monoclinic zirconium oxide, interstitial N (N_i), spin state with total moment 0 μB for defect charge +3 and 1 μB for defect charge +2 / hybrid DFT (HSE06) (remark: such values missed their lab check) / emission bandwidth at 0 K for electron capture by a center of charge +3: 0.64 eV
a-In–Ga–Zn–O with cation ratio In:Ga:Zn = 4:1:1, In atom (bonded to 6 O; 3.97 Å from the defect) at an O vacancy holding one H (charge +1; as H on metal; the missing O was bonded to 2 In and 1 Ga; nearest metals Ga at 1.7 Å, In at 2.4 Å, In at 2.6 Å, In at 3.3 Å and In at 3.6 Å) / DFT (r2SCAN) (remark: not checked against measurements; a learned potential made the glass; without the cell's charged background, about 0.2 eV higher per unit of positive charge; with the core hole its sign may differ) / initial-state chemical shift of the In 1s binding energy from its mean in the defect-free film: 0.26 eV / initial-state In 1s core-level binding energy shift relative to the same atom in the defect-free structure: 0.08 eV
the aqueous oxidation of the Si-H bond of Si(OH)3-H by H2O2 with HCl, 3 further explicit waters, etchant at 1 mol/L, its parts already together, multistep oxidation / PBE0-D3(BJ)/SMD//B3LYP-D4 (remark: this method missed its lab check; the change with temperature is unreliable) / log10(k_Eyring/s⁻¹) per bond at 80 °C with 1 mol/L pre-associated etchant: -2.9
individual W atom on the (0001) surface of Zn / DFT (PBEsol) (remark: the same calculation in r2SCAN+rVV10 missed its lab check on metal adatoms) / E_ads (vs. isolated atom, negative = bound): -3.925 eV
H diffusion into the Ru(10-11) surface, H at 1.5 at./nm², from its strongest binding site on the surface to its strongest within 2.15 Å below it, uncorrected for tunneling / BEEF-vdW + harmonic transition-state theory on rescaled rev-vdW-DF2 geometries and vibrations (remark: the same calculation in rev-vdW-DF2 missed its lab check) / decadic logarithm of the 200 °C rate coefficient in s⁻¹: -3.6 / decadic logarithm of the 300 °C rate coefficient in s⁻¹: -0.7 / decadic logarithm of the 400 °C rate coefficient in s⁻¹: 1.3
an NbOI2-type monolayer of NbOI2, at -1% biaxial strain, in a form with the cell's two metals shifted opposite ways, on the polar form's lattice / DFT (r2SCAN) (remark: not checked against measurements) / ΔE relative to the polar phase: 2.31 meV per 8-atom cell
gallium(III) arsenide, Cu–Ga defect pair (Cu_Ga–Ga_As), charge state -2 / DFT (r2SCAN) (remark: such values missed their lab check, which had only other elements; one k-point can split like atoms by about 0.3 eV) / Ga 2p EB(defective) − EB(pristine) in the initial-state picture for an atom 1.3 Å from the defect centre: -1.35 eV / mean initial-state Ga 2p binding energy shift of 3 atoms at 3.1 Å from the defect centre, relative to the pristine crystal: -1.03 eV / mean initial-state Ga 2p binding energy shift of 3 atoms at 4.2 Å from the defect centre, relative to the pristine crystal: -0.55 eV / mean initial-state Ga 2p binding energy shift of 3 atoms at 4.8 Å from the defect centre, relative to the pristine crystal: -0.35 eV
a-InGaZnO4 at a low density of 4.75 g/cm³, Ga atom (bonded to 4 O; 3.07 Å from the defect) at an O vacancy (charge 0; the missing O was bonded to 2 In and 1 Ga; nearest metals Ga at 1.4 Å, In at 2.0 Å, In at 2.0 Å, Ga at 3.1 Å and Zn at 3.1 Å) / HSE06 on r2SCAN geometries (remark: such values missed their lab check; a learned potential made the glass; the sign means little, as η is near 1) / C_Q(⁷¹Ga): 17.4 MHz
thermal ALD of Pt on Pt(111) from Pt(acac)2, then HCOOH, doses: 10 Pa for 2 s then 100 Pa for 10 s, with 5 s purges, acac: acetylacetonate / a mean-field microkinetic model on r2SCAN+rVV10//rev-vdW-DF2 (worse than guessing on published processes) (remark: this model missed its lab check; the model has no sink for the precursor's carbon, so any that stays limits growth; no sign that the precursor is stable) / high-temperature end of the ALD window for a scan from 50 to 400 °C: 400 °C
antipolar orthorhombic (Pbca) HfO2 with Mg on 3.12% of the cation sites and Nb on 6.25% of the cation sites, stress-free, one quasi-random Hf29Nb2MgO64 cell / DFT (PBEsol) (remark: not checked against measurements) / shortest edge length of the pseudo-cubic unit cell: 4.978 Å / middle pseudocubic lattice parameter: 5.037 Å / longest edge of the pseudocubic cell: 5.208 Å
silicon dioxide (P4_12_12), low cristobalite, [110] uniaxial tensile loading, transverse and shear stresses relaxed / DFT (r2SCAN) / ε_trans (⊥ load, ⊥ [001]) at ε_axial = +1%: 0.0 % / ε_trans (⊥ load, ⊥ [001]) at ε_axial = +2.5%: -0.1 % / ε_trans (⊥ load, ⊥ [001]) at ε_axial = +5%: 0.1 %
amorphous GeS2, reaction Ge-S + HBr → Ge-Br + H-S of one molecule with one Ge-S bond, at one 2.22 Å bond picked as typical, with the attacked Ge bonded to 4 S, and the leaving S to 2 Ge at an angle of 106° to the bond / r2SCAN+rVV10 (remark: this method missed its lab check on reaction energies; a learned potential made the glass) / ΔEr with respect to the isolated gas molecule and the empty glass host (exothermic if < 0): 0.08 eV